Simulation summary

LAK ΔSCF on r2SCAN geometries run on amorphous multicomponent oxide with In, Ga and Zn cations in a mole ratio of 1:3:2, metal with a share of the trapped electrons at an O vacancy holding one H (charge -1; with two electrons trapped on metals) (remark: not checked against measurements; a learned potential made the glass; some sites may ionize in a larger cell; some sites include a lasting rearrangement of the glass; most sites are probably less stable than at charge +1) finished: 1σ scatter in ΔEB(In 3d) over 10 sites where the atom is In = 0.27 eV
LAK ΔSCF on r2SCAN geometries run on amorphous multicomponent oxide with In, Ga and Zn cations in a mole ratio of 1:1:4, metal with a share of the trapped electrons at interstitial H (charge -1; with two electrons trapped on metals) (remark: not checked against measurements; a learned potential made the glass; some sites may ionize in a larger cell; some sites aren't minima in HSE06; some sites include a lasting rearrangement of the glass; most sites are probably less stable than at charge +1) finished: 1σ scatter in ΔEB(In 3d) over 16 sites where the atom is In = 0.20 eV
HSE06 ΔSCF on r2SCAN geometries run on amorphous multicomponent oxide with In, Ga and Zn cations in a mole ratio of 2:1:2, metal with a share of the trapped electrons at an O vacancy holding one H (charge -1; with two electrons trapped on metals) (remark: not checked against measurements; a learned potential made the glass; some sites may ionize in a larger cell; some sites aren't minima in HSE06; some sites include a lasting rearrangement of the glass; most sites are probably less stable than at charge +1) finished: 1σ scatter in ΔEB(In 3d) over 10 sites where the atom is In = 0.28 eV
LAK ΔSCF on r2SCAN geometries run on amorphous multicomponent oxide with In, Ga and Zn cations in a mole ratio of 3:1:2, nearest metal to an H on metal at an O vacancy holding one H (charge +1) (remark: not checked against measurements; a learned potential made the glass; some sites aren't minima in HSE06; some sites include a lasting rearrangement of the glass) finished: 1σ scatter in ΔEB(In 3d) over 9 sites where the atom is In = 0.20 eV
LAK ΔSCF on r2SCAN geometries run on amorphous multicomponent oxide with In, Ga and Zn cations in a mole ratio of 2:2:1, nearest metal to an H on metal at interstitial H (charge -1) (remark: not checked against measurements; a learned potential made the glass; some sites aren't minima in HSE06; some sites include a lasting rearrangement of the glass; most sites probably have a lower form) finished: 1σ scatter in ΔEB(In 3d) over 15 sites where the atom is In = 0.26 eV
r2SCAN ΔSCF run on amorphous multicomponent oxide with In, Ga and Zn cations in a mole ratio of 10:1:1, metal atom (of those within 4 Å) whose 1s level changes most at an O vacancy (charge +2) (remark: not checked against measurements; a learned potential made the glass; some sites aren't minima in HSE06; some sites include a lasting rearrangement of the glass) finished: 1σ scatter in ΔEB(In 3d) over 16 sites where the atom is In = 0.25 eV
HSE06 ΔSCF on r2SCAN geometries run on a-InGaZnO4 (cooling rate 270 K/ps), metal atom (of those within 4 Å) whose 1s level changes most at an O vacancy (charge +2) (remark: not checked against measurements; a learned potential made the glass; some sites aren't minima in HSE06; some sites include a lasting rearrangement of the glass) finished: 1σ scatter in ΔEB(In 3d) over 13 sites where the atom is In = 0.28 eV
HSE06 ΔSCF on r2SCAN geometries run on amorphous In-Ga oxide (In:Ga = 2:1), nearest metal to an H on metal at an O vacancy holding one H (charge +1) (remark: not checked against measurements; a learned potential made the glass; some sites include a lasting rearrangement of the glass) finished: 1σ scatter in ΔEB(In 3d) over 4 sites where the atom is In = 0.33 eV
r2SCAN ΔSCF run on amorphous In-Zn mixed oxide with a molar In-to-Zn ratio of 5:1, metal atom (of those within 4 Å) whose 1s level changes most at interstitial H (charge +1) (remark: not checked against measurements; a learned potential made the glass) finished: 1σ scatter in ΔEB(In 3d) over 5 sites where the atom is In = 0.07 eV
r2SCAN ΔSCF run on amorphous In-Ga-Zn oxide (In:Ga:Zn = 3:2:1), nearest metal to an H on metal at interstitial H (charge -1) (remark: not checked against measurements; a learned potential made the glass; some sites aren't minima in HSE06; most sites probably have a lower form) finished: 1σ scatter in ΔEB(In 3d) over 4 sites where the atom is In = 0.23 eV
r2SCAN ΔSCF run on amorphous In-Zn oxide (In:Zn = 1:3), metal with a share of the trapped electrons at an O vacancy holding one H (charge -1; with two electrons trapped on metals) (remark: not checked against measurements; a learned potential made the glass; most sites may ionize in a larger cell; some sites include a lasting rearrangement of the glass; most sites are probably less stable than at charge +1) finished: 1σ scatter in ΔEB(In 3d) over 5 sites where the atom is In = 0.22 eV, 1σ scatter in ΔEB(Zn 2p) over 10 sites where the atom is Zn = 0.31 eV